Computed values

Within r2SCAN on r2SCAN+rVV10 geometries, a surface Rh atom (bonded to H and 9 Rh; level with the adsorbate-free surface's top heavy atom; one of 2 alike) beside reacted BuSH (split into C4H9S (on Rh) and H (on Rh)) on bare Rh(111) (coverage 1.01 per nm²) (remark: other products may be lower) is found to have a Rh Bader charge (ground state) of -0.01 e and a Rh Bader charge (core-hole state, incl. hole charge) of -0.13 e.